First-principles data

Task: estimate the HSE06 result for Sn substituting for As (4-fold site) in Ca2Ni4PAs3 [C222] (1 in 9).
Answer: mean density of states in a window of roughly ±0.4 eV centred on EF 0.408 states/eV per atom

Task: estimate the r²SCAN result for a neutral nickel vacancy defect in NiAg2Cu4 [I4mm, no. 107] (supercell of 35 atoms).
Answer: mean density of states in a window of roughly ±0.4 eV centred on EF 0.400 states/eV per atom

Task: estimate the GFN1-xTB (tight binding) result for a neutral sulfur vacancy defect (site 2 of 8) in ordered ZrW0.5Mo0.5S4 [Pm, no. 6] (supercell of 24 atoms) (remark: doubtful: it relaxed to a cell whose proportions differ from the given one's by over 8%).
Answer: mean density of states in a window of roughly ±0.4 eV centred on EF 0.610 states/eV per atom

Task: estimate the revTPSS result for neutral interstitial fluorine in RuWO5 [Pmma, no. 51] (supercell of 28 atoms).
Answer: mean density of states in a window of roughly ±0.4 eV centred on EF 0.209 states/eV per atom

Q: What does PBEsol give for a neutral lanthanum vacancy defect (next to 4 Bi and 8 La) in La6SnBi [P4/mmm, no. 123] (supercell of 32 atoms)?
A: The mean density of states in a window of roughly ±0.4 eV centred on EF is 1.233 states/eV per atom.

Q: What does HSE12s give for Ir2Zn2Ga [P4/mbm, no. 127]?
A: The mean density of states in a window of roughly ±0.4 eV centred on EF is 0.201 states/eV per atom.

Task: estimate the r²SCAN+SOC result for Ta2W5 [R-3m, no. 166].
Answer: mean density of states in a window of roughly ±0.4 eV centred on EF 0.393 states/eV per atom

Q: What does HISS give for Ag substituting for Ni (5-fold site) in Sr2CuNi3Sb4 [C222] (1 in 9)?
A: The mean density of states in a window of roughly ±0.4 eV centred on EF is 0.329 states/eV per atom.

Task: estimate the SOGGA result for a neutral Ga-on-Mn antisite in MnFeGa2 [P4/mmm] (32-atom cell).
Answer: mean density of states in a window of roughly ±0.4 eV centred on EF 0.732 states/eV per atom, DOS spin polarization near EF -41.37 %, net μ_spin per cell 33.1 μ_B and largest local magnetic moment (spin contribution) 2.963 μ_B

Q: What does PBEsol give for substitutional zirconium on the hafnium site in HfTaGe [I4/mmm, no. 139] (25% Zr-doped)?
A: The mean density of states in a window of roughly ±0.4 eV centred on EF is 0.479 states/eV per atom.

Q: What does r²SCAN give for Pt substituting for Ni in VNi3Se4 [P-43m] (1 in 12)?
A: The mean density of states in a window of roughly ±0.4 eV centred on EF is 0.833 states/eV per atom.

Q: What does TPSS give for Pt2Co4NiAl7 [Pm, no. 6]?
A: The mean density of states in a window of roughly ±0.4 eV centred on EF is 0.364 states/eV per atom, the DOS spin polarization near EF is 16.21 % and the largest local magnetic moment (spin contribution) is 0.742 μ_B.

Task: estimate the r²SCAN+SOC result for a neutral native silver interstitial in SrAgIn2Sn [I4mm, no. 107] (supercell of 25 atoms).
Answer: mean density of states in a window of roughly ±0.4 eV centred on EF 0.248 states/eV per atom

Q: What does PBEsol give for β-LaYbS3?
A: The mean density of states in a window of roughly ±0.4 eV centred on EF is 2.908 states/eV per atom.

Q: What does optPBE-vdW give for a neutral N interstitial in CaNiRuGe2 [I-4m2] (25-atom cell)?
A: The mean density of states in a window of roughly ±0.4 eV centred on EF is 0.442 states/eV per atom.

Q: What does r²SCAN give for a neutral tungsten-on-niobium antisite in NbWRuCo5 [Pmm2, no. 25] (supercell of 32 atoms)?
A: The mean density of states in a window of roughly ±0.4 eV centred on EF is 0.783 states/eV per atom.